DFT (r2SCAN) gives trigonal aluminum(I) fluoride in P-3 a volume of 12.6 Å³/atom.